DFT results

Crystal, Symmetry, System, Method, Remark, Result
platinum diphosphide, "C2/c, #15", -, r²SCAN, -, elastic Debye temperature θD 405.3 K
Zn₃Mg₂S₄Te, "R3m, #160", -0.75% biaxial strain parallel to (0001), HSE06, -, theoretical smallest direct gap 1.107 eV; strain energy 0.952 meV atom⁻¹; average in-plane stress (σxx + σyy)/2 (tensile > 0) -0.900 GPa
alpha-Pd₃Nb, -, -1% biaxial strain parallel to (110), r²SCAN, -, theoretical VBM–CBM gap 0.0 eV
AgYSi, "P6̄m2, #187", -, SevenNet-l3i5 (machine-learned potential), -, bulk modulus B 79 GPa
AuLaAs, "P3m1, #156", -, LDA, -, theoretical VBM–CBM gap 0.0 eV
CuPt₂W, "P4/mmm, #123", +0.75% biaxial strain parallel to (100), HISS+SOC, -, volume per atom 14 Å³ per atom
Ga₅ZnY, "P4/mmm, #123", -, HISS, without LO-TO splitting, top zone-centre optical mode 225 1/cm
InIrOsTi, "F4̄3m, #216", -, PET-OMAD-S (machine-learned potential), -, volume per atom 15 Å³ per atom